compound; space group; system; theory; remark; formation energy [eV]
Al₂CuMo; Cmmm, No. 65; neutral molybdenum vacancy, 32-atom simulation cell, with respect to the elemental phases; DFT-LDA; doubtful: it includes the strain energy of another functional's geometry; 1.5
Ti4MoSi3; Cmmm; neutral Si vacancy (next to 1 Mo, 3 Si and 8 Ti), 32-atom cell, from the pure elements; PET-OMat-S (machine-learned potential); -; 2.0
Mg₅O₈Zn₃; Pm, No. 6; neutral oxygen vacancy (site 4 of 8), 32-atom simulation cell, with respect to the elemental phases; HSE; doubtful: it includes the strain energy of another functional's geometry; 5.8
In8P4As3Sb; P3m1; neutral In interstitial, 48-atom cell, from the pure elements; r2SCAN+D3(BJ)-ATM; -; 2.3
Ag₁₂MgSn₃; P4/mmm, No. 123; neutral antisite magnesium on the silver sublattice (site 2 of 5), 32-atom simulation cell, with respect to the elemental phases; r²SCAN; -; -0.5
BaOsFeO6; P312; neutral F interstitial, 27-atom cell, from the pure elements; r2SCAN+rVV10; doubtful: it includes the strain energy of another functional's geometry; -2.0
Ta5NbC6; P-3m1; neutral Nb vacancy, 48-atom cell, from the pure elements; MACE-MPA-0 (machine-learned potential); -; 4.2
Ca₃MgPd₈; P1, No. 1; neutral calcium vacancy (next to 3 Ca, 1 Mg and 12 Pd), 36-atom simulation cell, with respect to the elemental phases; r²SCAN; -; 2.1